Computed values

cubic MgO (Fm-3m, No. 225), (N_O + Na_Mg) complex, charge 0, spin 1, about C2v symmetry, nucleus: Mg with 5 O at 2.02 to 2.12 Å and 1 N at 2.22 Å, 2.22 Å from the atom with the most spin, mean of 4 alike
functional: r2SCAN on HSE06 geometries
remark: the isotropic part lacks core polarization
isotropic part of the ²⁵Mg hyperfine tensor: 1.89 MHz
b(²⁵Mg) = (A∥ − a)/2: -0.45 MHz